## the intermediate in the aqueous cleavage of the Si-N bond of Si(NH2)3-NH2 (a cluster model of silicon nitride) by water, 2 further explicit waters, in pure water, associative path; at this point: adduct
B3LYP-D4/C-PCM results
Si-N bond distance (bond to the leaving group): 2.111 angstrom
d(Si–O) of the new bond: 1.739 angstrom
angle subtended at the central atom by the added group and the leaving group: 176 °

## fourth transition state for breaking the Si-N bond of Si(NH2)F2-N(SiH3)2 by H2F3⁻ in water, with Si(NH2)F2-N(SiH3)2 as a cluster model of silicon nitride, 3 further explicit waters, etchant at 1 mol/L, associative path; at this point: 2 H transfers
B3LYP-D4/C-PCM results
Si-N bond distance (bond to the leaving group): 1.885 angstrom
abs(ν_imag): 1071 cm^-1

## second transition state in the aqueous cleavage of the Si-N bond of Si(CH3)(OH)2-NHSiH3 (a cluster model of SiCN) by F⁻ with NH4⁺, 3 further explicit waters, etchant at 1 mol/L, its parts already together, associative path; at this point: H transfer
B3LYP-D4/C-PCM results
Si-N bond distance (bond to the leaving group): 1.896 angstrom
abs(ν_imag): 878 cm^-1

## second intermediate in the aqueous cleavage of the Si-N bond of SiF3-N(CH3)2 (a cluster model of SiCN) by water, 3 further explicit waters, in pure water, associative path; at this point: adduct
B3LYP-D4/C-PCM results
Si-N bond distance (bond to the leaving group): 1.756 angstrom
d(Si–O) of the new bond: 1.703 angstrom
angle subtended at the central atom by the added group and the leaving group: 120 °

## the second intermediate in the aqueous cleavage of the Si-N bond of Si(NHSiH3)2(NH2)-NHSiH3 (a cluster model of silicon nitride) by OH⁻ with N(CH3)4⁺, 3 further explicit waters, etchant at 1 mol/L, its parts already together, associative path; at this point: adduct
B3LYP-D4/C-PCM results
Si-N bond distance (bond to the leaving group): 2.153 angstrom
d(Si–O) of the new bond: 1.747 angstrom
angle subtended at the central atom by the added group and the leaving group: 176 °

## intermediate in the aqueous cleavage of the Si-N bond of SiF3-NHSiH3 (a cluster model of silicon nitride) by OH⁻, no further explicit waters, etchant at 1 mol/L, associative path; at this point: adduct
B3LYP-D4/C-PCM results
Si-N bond distance (bond to the leaving group): 1.728 angstrom
d(Si–O) of the new bond: 1.678 angstrom
angle subtended at the central atom by the added group and the leaving group: 125 °

## first TS in the Si-N bond-breaking reaction of OH⁻(aq) with the SiBN model cluster SiF3-NHBH2, 3 further explicit waters, etchant at 1 mol/L, associative path; at this point: Si-O forms and H transfer
B3LYP-D4/C-PCM results
Si-N bond distance (bond to the leaving group): 1.685 angstrom
abs(ν_imag): 51 cm^-1
length of the forming Si–O bond: 2.815 angstrom
entering group–reaction centre–leaving group angle: 77 °

## fourth transition state in the aqueous cleavage of the Si-N bond of Si(NHSiH3)(NH2)2-NHSiH3 (a cluster model of silicon nitride) by HF with HCl, 3 further explicit waters, etchant at 1 mol/L, its parts already together, associative path; at this point: Si-N breaks
B3LYP-D4/C-PCM results
Si-N bond distance (bond to the leaving group): 3.352 angstrom
abs(ν_imag): 54 cm^-1

## the third intermediate in the aqueous cleavage of the Si-N bond of SiF3-N(CH3)SiH3 (a cluster model of SiCN) by acid hydrolysis with H3O⁺, 3 further explicit waters, etchant at 1 mol/L, associative path; at this point: adduct
B3LYP-D4/C-PCM results
Si-N bond distance (bond to the leaving group): 1.954 angstrom
d(Si–O) of the new bond: 1.663 angstrom
angle subtended at the central atom by the added group and the leaving group: 89 °

## fifth transition state in the aqueous cleavage of the Si-N bond of Si(NH2)F2-NHSiH3 (a cluster model of silicon nitride) by water (helped by NH3), 3 further explicit waters, etchant at 1 mol/L, associative path; at this point: H transfer
B3LYP-D4/C-PCM results
Si-N bond distance (bond to the leaving group): 1.882 angstrom
abs(ν_imag): 1040 cm^-1

## second transition state in the aqueous cleavage of the Si-N bond of Si(SiH3)2(NH2)-NHSiH3 (a cluster model of silicon-rich nitride) by HF, 3 further explicit waters, etchant at 1 mol/L, associative path; at this point: 2 H transfers
B3LYP-D4/C-PCM results
Si-N bond distance (bond to the leaving group): 1.985 angstrom
abs(ν_imag): 653 cm^-1

## second intermediate in the aqueous cleavage of the Si-N bond of Si(OSi(OH)3)(OH)2-NHSiH3 (a cluster model of nitride with silica on it) by OH⁻ with N(CH3)4⁺, 3 further explicit waters, etchant at 1 mol/L, its parts already together, associative path; at this point: adduct
B3LYP-D4/C-PCM results
Si-N bond distance (bond to the leaving group): 2.056 angstrom

## the second intermediate in the aqueous cleavage of the Si-N bond of Si(NH2)2(OH)-N(SiH3)2 (a cluster model of silicon nitride) by HF2⁻ with NH4⁺, 3 further explicit waters, etchant at 1 mol/L, its parts already together, associative path; at this point: adduct
B3LYP-D4/C-PCM results
Si-N bond distance (bond to the leaving group): 1.741 angstrom
d(Si–F) of the new bond: 1.649 angstrom
angle subtended at the central atom by the added group and the leaving group: 113 °

## second transition state for Si–N bond breaking in aqueous SiBN etching by H2O with the aid of H3PO4 (cluster model Si(NH2)3-NHBH2), 3 further explicit waters, etchant at 1 mol/L, associative path; at this point: 2 H transfers
B3LYP-D4/C-PCM results
Si-N bond distance (bond to the leaving group): 1.761 angstrom
abs(ν_imag): 528 cm^-1

## the first transition state in the aqueous cleavage of the Si-N bond of Si(OH)3-NHSiH3 (a cluster model of silicon nitride) by HF, 6 further explicit waters, etchant at 1 mol/L, associative path; at this point: Si-F forms
B3LYP-D4/C-PCM results
Si-N bond distance (bond to the leaving group): 1.862 angstrom
abs(ν_imag): 165 cm^-1
length of the forming Si–F bond: 2.393 angstrom
entering group–reaction centre–leaving group angle: 178 °

## earliest intermediate in F⁻ cleavage of Si–N in the nitride model cluster Si(OH)3–NHSiH3 (silicon nitride, aqueous), 2 further explicit waters, etchant at 1 mol/L, associative path; at this point: adduct
B3LYP-D4/C-PCM results
Si-N bond distance (bond to the leaving group): 1.737 angstrom
d(Si–F) of the new bond: 1.783 angstrom
angle subtended at the central atom by the added group and the leaving group: 88 °

## the second transition state in the aqueous cleavage of the Si-N bond of Si(NHSiH3)2(NH2)-NH2 (a cluster model of silicon nitride) by H3PO4, 3 further explicit waters, etchant at 1 mol/L, associative path; at this point: 2 H transfers
B3LYP-D4/C-PCM results
Si-N bond distance (bond to the leaving group): 1.787 angstrom
abs(ν_imag): 731 cm^-1

## fifth transition state in the aqueous cleavage of the Si-N bond of SiF3-NHSiH3 (a cluster model of silicon nitride) by H3PO4, 4 further explicit waters, etchant at 1 mol/L, associative path; at this point: Si-N breaks
B3LYP-D4/C-PCM results
Si-N bond distance (bond to the leaving group): 3.369 angstrom
abs(ν_imag): 51 cm^-1

## intermediate 1 for NH3-assisted Si-N hydrolysis of Si(NH2)(OH)2-N(SiH3)2 (Si3N4 cluster model) in water, 3 further explicit waters, etchant at 1 mol/L, associative path; at this point: adduct
B3LYP-D4/C-PCM results
Si-N bond distance (bond to the leaving group): 1.776 angstrom

## sixth transition state in the aqueous cleavage of the Si-N bond of Si(NH2)3-NHSi(OH)3 (a cluster model of silicon nitride) by HF with H3O⁺, 3 further explicit waters, etchant at 1 mol/L, its parts already together, associative path; at this point: H transfer
B3LYP-D4/C-PCM results
Si-N bond distance (bond to the leaving group): 1.991 angstrom
abs(ν_imag): 427 cm^-1

## third intermediate in the aqueous cleavage of the Si-N bond of Si(NHSiH3)(NH2)2-NH2 (a cluster model of silicon nitride) by HF with HCl, 3 further explicit waters, etchant at 1 mol/L, its parts already together, associative path; at this point: adduct
B3LYP-D4/C-PCM results
Si-N bond distance (bond to the leaving group): 1.709 angstrom
d(Si–O) of the new bond: 1.675 angstrom
angle subtended at the central atom by the added group and the leaving group: 125 °

## fourth intermediate in the aqueous cleavage of the Si-N bond of Si(OSiH3)2(NH2)-NHSiH3 (a cluster model of silicon oxynitride) by HF with H3PO4, 3 further explicit waters, etchant at 1 mol/L, its parts already together, associative path; at this point: adduct
B3LYP-D4/C-PCM results
Si-N bond distance (bond to the leaving group): 1.942 angstrom
d(Si–F) of the new bond: 1.634 angstrom
angle subtended at the central atom by the added group and the leaving group: 89 °

## transition state of the first step of aqueous silicon–nitrogen bond cleavage by HF2⁻ in the silicon nitride model compound Si(OH)3–NHSiH3, 6 further explicit waters, etchant at 1 mol/L, associative path; at this point: Si-F forms
B3LYP-D4/C-PCM results
Si-N bond distance (bond to the leaving group): 1.860 angstrom
abs(ν_imag): 158 cm^-1
length of the forming Si–F bond: 2.419 angstrom
entering group–reaction centre–leaving group angle: 172 °

## first transition state in the aqueous cleavage of the Si-N bond of SiF3-N(SiH3)2 (a cluster model of silicon nitride) by water, 6 further explicit waters, in pure water, associative path; at this point: Si-O forms
B3LYP-D4/C-PCM results
remark: the vibrations don't confirm a saddle
Si-N bond distance (bond to the leaving group): 1.686 angstrom
abs(ν_imag): 14 cm^-1
length of the forming Si–O bond: 2.550 angstrom
entering group–reaction centre–leaving group angle: 84 °

## second transition state (TS2) for breaking the Si-N bond of the Si3N4 model cluster Si(NHSiH3)(NH2)2-NHSiH3 with H2PO4⁻(aq), 3 further explicit waters, etchant at 1 mol/L, associative path; at this point: H transfer
B3LYP-D4/C-PCM results
Si-N bond distance (bond to the leaving group): 1.726 angstrom
abs(ν_imag): 998 cm^-1

## the third intermediate in the aqueous cleavage of the Si-N bond of Si(NH2)F2-NHSiH3 (a cluster model of silicon nitride) by HO2⁻ (keeping its O-O bond), 3 further explicit waters, etchant at 1 mol/L, associative path; at this point: adduct
B3LYP-D4/C-PCM results
Si-N bond distance (bond to the leaving group): 1.823 angstrom

## second Si–N cleavage intermediate of Si(NH2)(OH)2-NHSiH3 (SiN_x cluster model) in water with H2PO4⁻ as the attacking species, 3 further explicit waters, etchant at 1 mol/L, associative path; at this point: adduct
B3LYP-D4/C-PCM results
Si-N bond distance (bond to the leaving group): 1.979 angstrom

## first intermediate of Si-N bond cleavage by OH⁻ in the silicon nitride cluster model SiF3-NHSi(NH2)3 in aqueous solution, 3 further explicit waters, etchant at 1 mol/L, associative path; at this point: adduct
B3LYP-D4/C-PCM results
Si-N bond distance (bond to the leaving group): 1.725 angstrom
d(Si–O) of the new bond: 1.685 angstrom
angle subtended at the central atom by the added group and the leaving group: 123 °

## first intermediate of the wet-etch step in which aqueous HF breaks the Si-N bond of the silicon nitride cluster Si(NH2)2(OH)-NHSiH3, no further explicit waters, etchant at 1 mol/L, associative path; at this point: adduct
B3LYP-D4/C-PCM results
Si-N bond distance (bond to the leaving group): 1.741 angstrom
d(Si–F) of the new bond: 1.723 angstrom
angle subtended at the central atom by the added group and the leaving group: 91 °

## third intermediate in the aqueous cleavage of the Si-N bond of SiF3-N(SiH3)2 (a cluster model of silicon nitride) by water, 6 further explicit waters, in pure water, associative path; at this point: adduct
B3LYP-D4/C-PCM results
Si-N bond distance (bond to the leaving group): 1.989 angstrom
d(Si–O) of the new bond: 1.633 angstrom
angle subtended at the central atom by the added group and the leaving group: 89 °

## fifth transition state in the aqueous cleavage of the Si-N bond of Si(NH2)2-NH in the ring Si(NH2)2NH(SiH2NH)3 (a cluster model of silicon nitride) by HF with H3O⁺, 3 further explicit waters, etchant at 1 mol/L, its parts already together, associative path; at this point: Si-N breaks
B3LYP-D4/C-PCM results
Si-N bond distance (bond to the leaving group): 2.888 angstrom
abs(ν_imag): 78 cm^-1

## intermediate of the gas-phase ligand exchange Ir(Me-amd)(CO)2 + Si2H6 → IrH(CO)2 + CH3NC(CH3)N(CH3)SiH2SiH3, singlet, whose only reacting bonds are the old Ir-N and the new Ir-H; Me-amd: N,N'-dimethylacetamidinate
ωB97X-D3(BJ) results
silicon–nitrogen distance for the bond that the reaction forms: 3.10 angstrom
Si-N MBO (bond formed on reaction): 0.02